Calculated properties

Calculations on an In atom (bonded to 6 O; 2.57 Å from the defect) at interstitial H (charge -1; as a hydroxyl; nearest metals In at 2.4 Å, In at 2.6 Å, In at 2.8 Å, In at 2.8 Å and In at 3.5 Å) in amorphous In-Ga-O with In:Ga = 3:1 with r2SCAN (remark: such values missed their lab check, which had only other elements; a learned potential made the glass; it may ionize in a larger cell; metals trap two of the electrons, and in HSE06 such forms are almost never as stable as charge +1; includes a lasting rearrangement of the glass) yield a ¹¹⁵In nuclear quadrupole coupling constant (C_Q) of 283 MHz and a ηQ of 0.08. With LAK on r2SCAN geometries, we obtain for an In atom (bonded to 5 O; 3.86 Å from the defect) at interstitial H (charge -1; as a hydroxyl; nearest metals Ga at 2.3 Å, Ga at 2.5 Å, Ga at 2.6 Å, Zn at 2.6 Å and In at 2.6 Å) in amorphous In-Ga-Zn oxide (In:Ga:Zn = 2:1:2) (remark: such values missed their lab check, which had only other elements; a learned potential made the glass; metals trap two of the electrons, and in HSE06 such forms are almost never as stable as charge +1; includes a lasting rearrangement of the glass; the sign means little, as η is near 1) a ¹¹⁵In nuclear quadrupole coupling constant (C_Q) of -162 MHz. Calculations on an In atom (bonded to 5 O; 3.61 Å from the defect) at an O vacancy with one H 2.9 Å away (charge -1; as H on metal; the missing O was bonded to 2 In, 1 Ga and 1 Zn; the metals nearest to the vacant site are In at 1.4 Å, Ga at 1.7 Å, In at 2.5 Å, Zn at 2.5 Å and In at 3.6 Å) in In-Ga-Zn oxide (amorphous, 3:1:1 metal atomic ratio) with r2SCAN (remark: such values missed their lab check, which had only other elements; a learned potential made the glass; metals trap two of the electrons, and in HSE06 such forms are almost never as stable as charge +1) yield a ¹¹⁵In nuclear quadrupole coupling constant (C_Q) of -255 MHz and a ηQ of 0.63. Calculations on an In atom (bonded to 6 O; 2.59 Å from the defect) at an O vacancy holding two H (charge +2; as one H on metal and a hydroxyl; the missing O was bonded to 2 In and 2 Zn; nearest metals Zn at 1.9 Å, In at 2.4 Å, Zn at 2.7 Å, In at 2.7 Å and Zn at 3.1 Å) in amorphous In-Zn-O with In:Zn = 1:2 with r2SCAN (remark: such values missed their lab check, which had only other elements; a learned potential made the glass) yield a ¹¹⁵In nuclear quadrupole coupling constant (C_Q) of -86 MHz and a ηQ of 0.80. Calculations on an In atom (bonded to 6 O; 3.77 Å from the defect) at an O vacancy with one H 2.1 Å away (charge -1; as H on metal; the missing O was bonded to 3 In; the metals nearest to the vacant site are In at 1.6 Å, In at 1.8 Å, In at 2.1 Å, In at 3.6 Å and In at 3.8 Å) in amorphous In2O3 with HSE06 on r2SCAN geometries (remark: such values missed their lab check, which had only other elements; a learned potential made the glass; it may ionize in a larger cell; metals trap two of the electrons, and in HSE06 such forms are almost never as stable as charge +1) yield a ¹¹⁵In nuclear quadrupole coupling constant (C_Q) of 154 MHz. With LAK on r2SCAN geometries, we obtain for an In atom (bonded to 6 O at 2.10 to 2.25 Å) in amorphous In-Zn-O with In:Zn = 5:1 (defect-free, quenched sample 4) (remark: such values missed their lab check, which had only other elements; a learned potential made the glass) a ¹¹⁵In nuclear quadrupole coupling constant (C_Q) of -138 MHz. With HSE06 on r2SCAN geometries, we obtain for an In atom (bonded to 6 O; 3.81 Å from the defect) at interstitial H (charge +1; as a hydroxyl; nearest metals In at 2.6 Å, In at 2.7 Å, In at 2.7 Å, In at 3.0 Å and In at 3.1 Å) in amorphous In-Ga-Zn oxide (In:Ga:Zn = 4:1:1) (remark: such values missed their lab check, which had only other elements; a learned potential made the glass) a ¹¹⁵In nuclear quadrupole coupling constant (C_Q) of -211 MHz. With LAK on r2SCAN geometries, we obtain for an In atom (bonded to 6 O; 3.77 Å from the defect) at an O vacancy holding one H (charge +1; as H on metal; the missing O was bonded to 1 In and 3 Ga; nearest metals Ga at 1.9 Å, Ga at 1.9 Å, Ga at 2.4 Å, In at 2.7 Å and Ga at 3.2 Å) in amorphous In-Ga-O with In:Ga = 1:2 (remark: such values missed their lab check, which had only other elements; a learned potential made the glass) a ¹¹⁵In nuclear quadrupole coupling constant (C_Q) of -106 MHz. With HSE06 on r2SCAN geometries, we obtain for an In atom (bonded to 7 O; 3.79 Å from the defect) at an O vacancy holding two H (charge 0; as two H on metals; the missing O was bonded to 2 In and 2 Ga; nearest metals In at 1.9 Å, Ga at 2.1 Å, In at 2.1 Å, Ga at 2.9 Å and Ga at 3.4 Å) in amorphous In-Ga-O with In:Ga = 2:1 (remark: such values missed their lab check, which had only other elements; a learned potential made the glass; includes a lasting rearrangement of the glass) a ¹¹⁵In nuclear quadrupole coupling constant (C_Q) of -214 MHz. Calculations on an In atom (bonded to 6 O; to 5 O without the defect; 3.87 Å from the defect) at interstitial H (charge -1; as H on metal; nearest metals In at 1.9 Å, In at 1.9 Å, In at 2.5 Å, In at 3.1 Å and In at 3.4 Å) in amorphous In-Zn-O with In:Zn = 2:1 with LAK on r2SCAN geometries (remark: such values missed their lab check, which had only other elements; a learned potential made the glass; the structure isn't a minimum in HSE06; usually not the lowest form at this charge; includes a lasting rearrangement of the glass) yield a ¹¹⁵In nuclear quadrupole coupling constant (C_Q) of 229 MHz. With HSE06 on r2SCAN geometries, we obtain for an In atom (bonded to 6 O; to 7 O without the defect; 2.21 Å from the defect) at an O vacancy (charge 0; the missing O was bonded to 2 In and 2 Ga; nearest metals Ga at 1.3 Å, In at 1.9 Å, In at 2.2 Å, Ga at 2.6 Å and Ga at 3.6 Å) in amorphous In-Ga-O with In:Ga = 1:1 (remark: such values missed their lab check, which had only other elements; a learned potential made the glass) a ¹¹⁵In nuclear quadrupole coupling constant (C_Q) of -73 MHz. Calculations on an In atom (bonded to 5 O; 3.81 Å from the defect) at an O vacancy holding two H (charge 0; as two H on metals; the missing O was bonded to 3 In and 1 Zn; nearest metals Zn at 1.9 Å, In at 2.1 Å, In at 2.2 Å, In at 2.8 Å and In at 3.0 Å) in amorphous In-Zn oxide (In:Zn = 1:1) with HSE06 on r2SCAN geometries (remark: such values missed their lab check, which had only other elements; a learned potential made the glass) yield a ¹¹⁵In nuclear quadrupole coupling constant (C_Q) of -204 MHz. With HSE06 on r2SCAN geometries, we obtain for an In atom (bonded to 6 O; 2.79 Å from the defect) at interstitial H (charge +1; as a hydroxyl; nearest metals In at 2.3 Å, In at 2.5 Å, In at 2.6 Å, Zn at 2.7 Å and In at 2.8 Å) in amorphous In-Ga-Zn oxide (In:Ga:Zn = 3:2:1) (remark: such values missed their lab check, which had only other elements; a learned potential made the glass) a ¹¹⁵In nuclear quadrupole coupling constant (C_Q) of 241 MHz. With r2SCAN with semicore states, we obtain for an In atom (bonded to 6 O at 2.10 to 2.51 Å) in amorphous In-Zn-O with In:Zn = 1:3 (defect-free, quenched sample 6) (remark: such values missed their lab check, which had only other elements; a learned potential made the glass) a ¹¹⁵In nuclear quadrupole coupling constant (C_Q) of 247 MHz. Calculations on an In atom (bonded to 5 O; 3.77 Å from the defect) at an O vacancy with one H 3.8 Å away (charge -1; as H on metal; the missing O was bonded to 3 Ga; the metals nearest to the vacant site are Ga at 1.4 Å, In at 2.1 Å, Zn at 2.4 Å, Ga at 3.3 Å and Ga at 3.4 Å) in amorphous In-Ga-Zn oxide (In:Ga:Zn = 1:3:2) with HSE06 on r2SCAN geometries (remark: such values missed their lab check, which had only other elements; a learned potential made the glass; metals trap two of the electrons, and in HSE06 such forms are almost never as stable as charge +1) yield a ¹¹⁵In nuclear quadrupole coupling constant (C_Q) of -319 MHz. Calculations on an In atom (with a share of the trapped electrons; neighbours O at 2.13, 2.14, 2.15 and 2.33 Å; nearest metal In at 2.74 Å; 4.39 Å from the defect) at interstitial H (charge -1; as a hydroxyl; nearest metals Ga at 2.4 Å, In at 2.6 Å, In at 2.7 Å, In at 2.7 Å and In at 3.2 Å) in In-Ga-Zn oxide (amorphous, 10:1:1 metal atomic ratio) with HSE06 on r2SCAN geometries (remark: such values missed their lab check, which had only other elements; a learned potential made the glass; metals trap two of the electrons, and in HSE06 such forms are almost never as stable as charge +1; includes a lasting rearrangement of the glass) yield a ¹¹⁵In nuclear quadrupole coupling constant (C_Q) of -179 MHz and a ηQ of 0.46. With LAK on r2SCAN geometries, we obtain for an In atom (bonded to 6 O; 3.45 Å from the defect) at interstitial H (charge -1; as H on metal; nearest metals Zn at 1.7 Å, Zn at 1.7 Å, Zn at 2.6 Å, Zn at 2.7 Å and Zn at 3.0 Å) in amorphous In-Ga-Zn oxide (In:Ga:Zn = 2:1:3) (remark: such values missed their lab check, which had only other elements; a learned potential made the glass; usually not the lowest form at this charge; includes a lasting rearrangement of the glass) a ¹¹⁵In nuclear quadrupole coupling constant (C_Q) of -233 MHz. With LAK on r2SCAN geometries, we obtain for an In atom (bonded to 6 O at 2.09 to 2.32 Å) in In-Ga-Zn oxide (amorphous, 2:3:1 metal atomic ratio) (defect-free, quenched sample 3) (remark: such values missed their lab check, which had only other elements; a learned potential made the glass) a ¹¹⁵In nuclear quadrupole coupling constant (C_Q) of 185 MHz.